compound & system & functional & Hirshfeld charge on the Hf in the product [e] & Hirshfeld charge on the Si at the reaction site in the product [e] \\
\hline
the gas-phase reaction HfCpCl3 + cyclo[OSiH2OSiH2OSiH2] → Hf(OSiH2OSiH2OSiH2Cl)CpCl2 & second reactant: a molecular model of a siloxane ring of three Si; surface modeled: silica & ωB97X-D3(BJ) & 0.63 & 0.43 \\